DFT results

A (100) slab of La3Pd intermetallic in Pnma (t_film = 10.8 Å) was studied in r2SCAN+SOC, where its surface energy equals 0.90 J/m2.
Within PET-OMat-S (machine-learned potential), the (100) surface of Sr2MnO3Cl in P4/nmm (9.6 Å film) is found to have a surface energy of 0.74 J/m2.
Within rev-vdW-DF2, the (10-10) surface of V2GaC in P63/mmc (7.5 Å film) (remark: doubtful: it includes the strain energy of another functional's geometry) is found to have a surface energy of 3.15 J/m2.
Within HSE12, the (010) surface of Y2Ni2Sn in Immm (5.6 Å film) (remark: doubtful: it includes the strain energy of another functional's geometry) is found to have a surface energy of 1.26 J/m2.
A (010) slab of lithium silver ruthenium oxide LiAg3Ru2O6 in C2/m (t_film = 13.3 Å) was studied in PET-OMat-S (machine-learned potential), where its surface energy equals 0.99 J/m2.
Within SOGGA, the (11-20) surface of Ru3Rh3Co in R3m (5.3 Å film) (remark: doubtful: it includes the strain energy of another functional's geometry) is found to have a surface energy of 3.17 J/m2.
The (100) surface of Cd3S2Te in Imm2 (4.3 Å film) was studied in PBEsol+D3(BJ) (remark: doubtful: it includes the strain energy of another functional's geometry), where its surface energy equals 0.55 J/m2.
A (010) slab of tellurium dioxide in Fdd2 (t_film = 7.9 Å) was studied in PBEsol+D3(BJ) (remark: doubtful: it includes the strain energy of another functional's geometry), where its surface energy equals 0.89 J/m2.
A (001) slab of scandium copper selenide ScCuSe2 in C2/m (t_film = 11.7 Å) was studied in PET-OMAD-S (machine-learned potential), where its surface energy equals 0.24 J/m2.
Within DFT (LDA), a (10-10) slab of magnesium lead sulfide MgPb2S3 in P-3m1 (t_film = 13.8 Å) (remark: doubtful: it includes the strain energy of another functional's geometry) is found to have a surface energy of 0.76 J/m2.
Within DFT-r2SCAN, a (10-10) slab of Mg3La3AuIn2 intermetallic in P-62m (t_film = 6.6 Å) is found to have a surface energy of 1.05 J/m2.
A (110) slab of RuPtZnAl intermetallic in F-43m (t_film = 4.2 Å) was studied in DFT-PBEsol, where its surface energy equals 2.16 J/m2.
A (110) slab of Hf3TaNi2 intermetallic in Fmm2 (t_film = 4.4 Å) was studied in BEEF-vdW (remark: doubtful: it includes the strain energy of another functional's geometry), where its surface energy equals 2.09 J/m2.
A (001) slab of FeZn2 intermetallic in Cmcm (t_film = 4.2 Å) was studied in DFT-r2SCAN, where its surface energy equals 1.33 J/m2.
A (100) slab of yttrium iron fluoride YFeF6 in C2/m (t_film = 5.2 Å) was studied in DFT (LDA) (remark: doubtful: it includes the strain energy of another functional's geometry), where its surface energy equals 0.89 J/m2.
Within SevenNet-l3i5 (machine-learned potential), a (010) slab of Cs2SiH2F4 in C2/m (t_film = 5.9 Å) is found to have a surface energy of 0.25 J/m2.
Within DFT (LDA), the (11-20) surface of Zr4GeC2As in P-6m2 (5.0 Å film) (remark: doubtful: it includes the strain energy of another functional's geometry) is found to have a surface energy of 2.28 J/m2.
Within DFT-r2SCAN, a (110) slab of Ti3InAl2 intermetallic in P4/mmm (t_film = 8.1 Å) is found to have a surface energy of 1.65 J/m2.
Within r2SCAN+SOC, the (110) surface of AgCu2Zn3 in P4/mmm (4.0 Å film) is found to have a surface energy of 1.22 J/m2.
Within r2SCAN+rVV10, a (100) slab of Ag2AlBO4 in I-4 (t_film = 4.8 Å) is found to have a surface energy of 1.58 J/m2.
Within r2SCAN-L, a (010) slab of hafnia in Pmn21 (t_film = 10.2 Å) (remark: doubtful: it includes the strain energy of another functional's geometry) is found to have a surface energy of 1.01 J/m2.
Within DFT-r2SCAN, a (10-10) slab of Hf3PtCu2Zn3 intermetallic in P-62m (t_film = 11.8 Å) is found to have a surface energy of 2.23 J/m2.
A (100) slab of tantalum niobium tungsten silicide TaNbWSi6 in Fmm2 (t_film = 9.2 Å) was studied in HSE03 (remark: doubtful: it includes the strain energy of another functional's geometry), where its surface energy equals 2.27 J/m2.
Within DFT-HSE06, a (101) slab of La5In3 intermetallic in I4/mcm (t_film = 5.5 Å) (remark: doubtful: it includes the strain energy of another functional's geometry) is found to have a surface energy of 0.79 J/m2.